Simulation summary

With optB88-vdW//rev-vdW-DF2, we obtain for (CH3)3CNH2(ad) on an Ir(111) slab preloaded with 1.9 C5H4Et groups per nm² (in-plane cell area 1.61 nm²) (remark: the same calculation in rev-vdW-DF2 missed its lab check on clean surfaces; the clean surface's cell may differ in width) an adsorption energy penalty vs. the clean surface (positive = weaker binding) of 0.15 eV.

With r²SCAN with HSE06 band edges, we obtain for Fe_Y in bixbyite Y2O3 (Wyckoff 8a site with 6 O neighbours, mean distance 2.28 Å, chemical potentials set to the elemental phases) (remark: not checked against measurements) a defect formation energy E^f for a mid-gap Fermi level of 6.52 eV and a ground-state defect charge for EF − EV = Eg/2 of 0.00 e.

With r²SCAN+rVV10, we obtain for a free-standing (100) film of 6 cation layers cut from polar orthorhombic (Pca21) HfO2 (polar axis c, 1×2 cell, bare, doped with 1 N for O and 1 F for O per 51 Å² cell, dopants in the outermost cation layer) (remark: this method missed its lab check; the doped film is only metastable with the dopants in the middle) a segregation energy relative to dopants at the film center (negative when segregation is favored) of -0.930 eV per N.

Calculations on the Cu_i-C_O complex in α-quartz SiO2 (space group #154) (energetically preferred configuration in each charge state) with DD-r²SCAN (remark: the supercell may bias an open shell's anisotropy; not checked against measurements) yield a slope of the defect formation energy versus biaxial strain in the (001) plane (tensile positive) for charge state 0 of -120 meV/%, a lowest slope of formation energy vs. tensile strain among defect orientations, uniaxial stress along [100], charge 0 of -69 meV/% and a strain derivative of the defect formation energy for uniaxial stress along [100] (tensile strain positive), charge state 0, maximum over defect orientations of -43 meV/%.

Calculations on SiICH3* → CH3* + SiI* on Si/Ti-terminated Ti5Si3(0001) with rev-vdW-DF2 (remark: not checked against measurements; the program warned about an electronic state) yield a ΔrE for separately adsorbed species of -0.31 eV.

With PBEsol, we obtain for the band of the C-C stretch of CH bonded to two C and Pt (mixed with the bend of CH bonded to two C and Pt; antisymmetric deformation of CH3 bonded to Pt; the highest in wavenumber of 4 such; one mode per cell) at the reacting site after the step Pt(MeCp)Me3 → C9H15Pt* + H* (Pt(MeCp)Me3 dissociates at a C-H bond of the ring's methyl) on Ru(0001) + 1/4 ML O (hcp hollows, 2×2) (in-plane cell area of 1.0 nm²) (remark: such values missed their lab check in r2SCAN+rVV10; the product may have lower forms) a harmonic normal-mode frequency of 1412 cm-1.

With r2SCAN, we obtain for silicon-site vanadium in Si2CN4 (space group #41) a minimum V–N interatomic distance in charge state +1 of 1.79 Å, an off-centre displacement of the V atom at charge +1 of 0.02 Å, a minimum V–N interatomic distance in charge state 0 of 1.84 Å, an off-centre displacement of the V atom at charge 0 of 0.12 Å, a minimum V–N interatomic distance in charge state -1 of 1.91 Å and an off-centre displacement of the V atom at charge -1 of 0.21 Å.

With HSE06 on r²SCAN+rVV10 geometries, we obtain for 2H-MoSe2 (P63/mmc) substitutionally doped with vanadium to 6.7×10²⁰ cm⁻³ (4.17% of the molybdenum sites) (ordered uncharged dopants in a bulk layered crystal, r2SCAN+rVV10-optimized lattice of the undoped material, spin-orbit effects ignored) (remark: not checked against measurements) a K→H conduction valley energy at fraction 0.25 relative to the conduction band edge (undoped host) of 0.170 eV, a change on doping in the energy of the conduction valley at 0.25 of the way from K to H relative to the band edge of -0.026 eV, a depth of the valence valley at K below the valence band edge in the undoped host of 0.272 eV and a doping-induced change in the K valence valley depth beneath the valence band top of -0.031 eV.

Calculations on solid Co(C13H19N2)2 (C13H19N2 has SMILES CC(C)N=c1cccccc1[N-]C(C)C) (molecular crystal, SG P-1, 2 f.u./primitive cell) with rev-vdW-DF2 yield an average Co–N bond length of 1.944 Å, a shortest intermolecular C···H distance of 2.68 Å, a shortest intermolecular hydrogen–hydrogen contact distance of 2.13 Å and a shortest intermolecular carbon–carbon contact distance of 3.46 Å.

With HSE06, we obtain for the Si_Zr-C_O complex in monoclinic ZrO2 (charge +3, spin 1/2, on the O site with 3 Zr at a mean 2.09 Å, about C1 symmetry, nucleus: Zr with 7 O at 2.05 to 2.46 Å, 3.21 Å from the atom with the most spin) (remark: the isotropic part lacks core polarization) a b(⁹¹Zr) (axial hf coupling, A∥ = a + 2b) of -2.79 MHz.

Calculations on the band of the torsion of OH bonded to Ga (one mode per cell) at the reacting site before the step O-H* + AlMe3 → O-AlMe2* + CH4 on amorphous InGaZnO4 surface model (OH coverage = 6.9 nm⁻²) (in-plane cell area of 1.2 nm²) with r²SCAN+rVV10 (remark: such values missed their lab check in r2SCAN+rVV10; one small patch, and a learned potential made the glass) yield a harmonic normal-mode frequency of 522 cm-1 and a harmonic wavenumber with deuterium substituted for hydrogen of 381 cm-1.

With rev-vdW-DF2, we obtain for the band of the antisymmetric Hf-Cl stretch of Cl bonded to Hf and Rh (one mode per cell) at the reacting site after the step HfCl4 → HfCl3* + Cl* on pristine Rh(111) (in-plane cell area of 1.0 nm²) (remark: the product may have lower forms) an average interatomic distance in the bonds that stretch of 2.404 Å.

With r²SCAN+rVV10, we obtain for the reaction La-O + NH3 → La-NH2 + H-O of one molecule with one La-O bond in non-crystalline La2Hf2O7 (attack at La in 8-fold O coordination, breaking a typical 2.55 Å bond to O, which has 1 Hf and 3 La nearest neighbors and bond angles of 101°, 111° and 115° with that bond) (remark: a learned potential made the glass; the attacked bond doesn't fully break; a higher saddle may lie on the way) a computed gamma-point energy gap of the simulation cell at the TS geometry of 3.96 eV.

Calculations on the V_In-Hf_In complex in zinc-blende InP (most stable configuration on the diffusion path) with HSE06 (remark: the same calculation in r2SCAN missed its lab check) yield an Ω_rel for q = -2 with EF at the valence-band maximum of -17.6 Å^3 and a V_rel (q = -2, EF = CBM) of -45.9 Å^3.

With r²SCAN ΔSCF on r²SCAN+rVV10 geometries, we obtain for a surface O atom (bonded to H and 2 Ti; level with the adsorbate-free surface's top heavy atom) beside reacted HCOOH (split into CHO2 (on Ti) and H (on O)) on TiO2(110) (rutile, clean surface) (adsorbed at a surface density of 0.87 × 10¹⁴ per cm²) (remark: other products may be lower) an O 1s binding energy (referenced to the vacuum level of the adsorbate-free surface, calibrated to one measured line) of 537.33 eV, an O 1s CLS relative to the substrate component of 1.27 eV, an O 1s BE shift from the substrate line (initial-state part only) of -0.01 eV and a final-state (screening) contribution to the O 1s binding energy shift from the substrate line of 1.28 eV.

Calculations on Cr_i in ordered Mg0.75Cd0.25Te (space group #215) (ordered alloy, elemental reference states for all atomic chemical potentials) with r²SCAN+rVV10 with HSE06 band edges (remark: a lower state may be missing; not checked against measurements) yield a defect formation energy E^f for a mid-gap Fermi level of 1.24 eV and a ground-state defect charge for EF − EV = Eg/2 of 1 e.

Calculations on the N_C-Be_C complex in diamond (C) (charge +1, spin 1, about C3v symmetry, nucleus: C with 4 C at 1.54 to 1.55 Å, 2.43 Å from the atom with the most spin, mean of 6 alike) with HSE06 yield an A_iso(¹³C) of 6.55 MHz, an axial component b of the carbon-13 hyperfine tensor (A∥ = a + 2b) of 2.51 MHz, a spin-up minus spin-down electron count in the atom's Voronoi cell of 0.035 electrons, a s-orbital spin population in the atom's PAW sphere of 0.003 electrons and a PAW-sphere p spin population of the atom of 0.025 electrons.

Calculations on monolayer GaSe-type AlTe on a polar monolayer of α-In2Se3-type In2S3 (1×1 on 1×1 cells, the polar layer strained to fit, the polar layer's dipole away from GaSe-type AlTe, which lies on its sixfold side) with optB86b-vdW (remark: not checked against measurements; rough, as the gap is nearly or fully closed) yield a valence band edge of GaSe-type AlTe relative to the vacuum below the polar layer of -4.811 eV and a conduction band edge of GaSe-type AlTe relative to the vacuum below the polar layer of -3.014 eV.

Calculations on (CH3)3CN-precovered Mo(321) (3.0 (CH3)3CN per nm²) with adsorbed HCO (in-plane cell area 1.67 nm²) with r²SCAN+rVV10//rev-vdW-DF2 (remark: the same calculation in rev-vdW-DF2 missed its lab check on clean surfaces; the layer has a lower arrangement that the search missed; the search may have missed a lower arrangement of the layer; the clean surface's cell may differ in width) yield an adsorption energy penalty vs. the clean surface (positive = weaker binding) of 0.19 eV.

With r²SCAN+rVV10, we obtain for the reaction Al* + GaCl3(g) → [1 Ga in Al's place]* + AlCl3(g) at a top Al atom (originally bonded to 3 O) on bare α-Al2O3(0001) (1.37 nm² cell) (remark: not checked against measurements) an energy change of the conversion reaction of 1.12 eV.

Calculations on an O atom (bonded to 1 In and 2 Ga; 2.52 Å from the defect) (the lower in coupling of 2 such) at an O vacancy holding one H (charge -1; as H on metal; the missing O was bonded to 1 In and 2 Ga; nearest metals Ga at 1.8 Å, Ga at 2.0 Å, In at 2.5 Å, Zn at 3.3 Å and Ga at 3.4 Å) in amorphous phase of In-Ga-Zn-O with 1:4:1 cation stoichiometry with LAK on r²SCAN geometries (remark: such values missed their lab check; a learned potential made the glass; it may ionize in a larger cell; metals trap two of the electrons, and in HSE06 such forms are almost never as stable as charge +1) yield an oxygen-17 quadrupolar coupling C_Q of 4.46 MHz.

Calculations on Cl_S in stibnite Sb2S3 (4c Wyckoff site, 3 Sb neighbors, mean distance 2.75 Å) with DD-RSH-CAM (remark: this method missed its lab check) yield a (+/-) thermodynamic transition level above the valence band edge of 1.45 eV and a (+/-) thermodynamic transition level below the conduction band edge of 0.36 eV.

Calculations on the aqueous cleavage of the Si-O bond of SiF3-OZr(OH)3 (a cluster model of a silicate of Zr) by OH⁻ (3 further explicit waters, etchant at 1 mol/L, associative path) with ωB97M-V/SMD//B3LYP-D4 (remark: this method missed its lab check; includes the metal's uptake of water; the metal may hold too few waters; forms with a further bridge, which can be much lower, were left out) yield a relative Gibbs energy of the pre-reactive complex (25 °C, separated reactants as zero) of -79.1 kJ mol⁻¹, a Gibbs energy of activation for TS1 measured from the separated reactants (Si-O formation and H transfer, 25 °C) of -56.8 kJ mol⁻¹, a free energy of intermediate 1 (adduct) at 25 °C with respect to the separated reactants of -99.0 kJ mol⁻¹, a relative Gibbs energy of TS2 (2 H transfers, 25 °C, separated reactants = 0) of -55.2 kJ mol⁻¹, a relative free energy at 25 °C of the adduct formed as the second intermediate, with the sum of the isolated reactants set to zero of -78.4 kJ mol⁻¹ and a G(TS3) − ΣG(isolated reactants) for Si–O bond making with H transfer at 25 °C of -56.4 kJ mol⁻¹.

Calculations on a shorted capacitor of polar (Pca21) Hf0.5Zr0.5O2 (001) on Ti-ended TiN(111) and under Ta-ended TaN(111) (8 cation planes thick, ordered alloy, rock-salt TiN and rock-salt TaN strained to fit the film, abrupt single-domain model, polarization counted from cubic fluorite, polarized toward the top interface, planes counted from the interface that the polarization points away from) with r²SCAN+rVV10 (remark: not checked against measurements) yield a layer-resolved out-of-plane cation–anion polar shift (cation layer 2) of 0.31 Å, a layer-resolved out-of-plane cation–anion polar shift (cation layer 3) of 0.32 Å, a layer-resolved out-of-plane cation–anion polar shift (cation layer 4) of 0.32 Å, a layer-resolved out-of-plane cation–anion polar shift (cation layer 5) of 0.32 Å, a layer-resolved out-of-plane cation–anion polar shift (cation layer 6) of 0.33 Å and a layer-resolved out-of-plane cation–anion polar shift (cation layer 7) of 0.32 Å.

Calculations on tantalum substituting for scandium at the Σ3 (112)[1-10] symmetric tilt grain boundary in L1_2 Al3Sc (one segregated atom for every 1.64 nm² of boundary) with r2SCAN (remark: not checked against measurements; the host has moments that may be an artifact; the cut leaves faces that lie above the crystal's plain ones) yield a Rice-Wang embrittlement energy per solute atom, signed negative for embrittlers and positive for cohesion enhancers, solute at its lowest-energy site on either fracture surface of -0.02 eV, a change in ideal work of separation per area, solute in its most stable free-surface site on either side of 0.00 J m-2 and a segregation energy at the free surface for the solute in its preferred site on either fracture surface, zero at a substitutional site in bulk Al3Sc (negative = segregates) of -0.71 eV.

With ωB97X-D3(BJ), we obtain for the transition state of the gas-phase abstraction MoO2(acac)2 + OH → MoO2(CH3C(O)CHC(CH2)O)(acac) + H2O (doublet path; acac: acetylacetonate) a d(C–H) of the breaking bond of 1.22 Å, a MBO of the breaking C–H bond of 0.67, a bond-forming O···H distance of 1.32 Å and a Mayer's bond order for the nascent oxygen-hydrogen bond of 0.36.

With TASK, we obtain for substitutional W on the Hf site near the interface of amorphous HfO2 on monolayer WS2 (d = 2.3 Å from interface 1 into a-HfO2, local coordination 6 × O) (remark: one site in one model; not converged with the cell's size; the same calculation in HSE06 missed its lab check) a U_eff = E(q+1) + E(q−1) − 2E(q) at q = +1 of -0.21 eV.

With LAK on r²SCAN geometries, we obtain for an In atom (bonded to 6 O; 3.18 Å from the defect) at an O vacancy holding two H (charge +2; as one H on metal and a hydroxyl; the missing O was bonded to 3 In and 1 Ga; nearest metals Ga at 2.0 Å, In at 2.1 Å, In at 2.2 Å, In at 2.4 Å and In at 3.6 Å) in In-Ga-O in the amorphous phase (In:Ga at. ratio 3:1) (remark: such values missed their lab check, which had only other elements; a learned potential made the glass) a ¹¹⁵In nuclear quadrupole coupling constant (C_Q) of 152 MHz.

Calculations on P_Si in Si2N2O (space group #36) (total spin moment of 0 μB in the -1 charge state and 1 μB in the -2 charge state) with DD-r²SCAN (remark: it has rearranged away from the named sites; one charge is never the lowest (negative U); such values missed their lab check) yield a vertical optical ionization energy, electron to the conduction band, initial charge state -2 of 3.52 eV and a vertical emission energy for radiative hole capture at charge state -2 of 4.53 eV.

With r2SCAN, we obtain for fluorine hopping between interstitial positions in HfB2 (space group #191) (at the top of the highest barrier on the 3D diffusion pathway, 2 B neighboring F) a lower F vibrational frequency ħω normal to the jump path in a rigid host lattice of 47 meV and a ħω of F (stiffer of two modes perpendicular to the path, fixed host) of 85 meV.

Calculations on ZrO2 (polar orthorhombic, No. 29) doped with Ga and V on 3.12% and 3.12% of the cation sites respectively (fully relaxed, single Zr30GaVO64 SQS) with r²SCAN+rVV10 (remark: not checked against measurements) yield an a of 5.288 Å, a b of 5.047 Å and a cell parameter c of 5.073 Å.

With PBEsol ΔSCF on r²SCAN+rVV10 geometries, we obtain for a surface Ga atom (bonded to 3 As, and to N of the adsorbate; 0.2 Å below the adsorbate-free surface's top heavy atom) beside intact adsorbed Ta(NMe2)5 on bare GaAs (110) substrate (adsorbed at a surface density of 0.74 × 10¹⁴ per cm²) (remark: its lab check passed, but had no case like this) a Ga 2p3/2 CLS relative to the substrate component of -0.18 eV.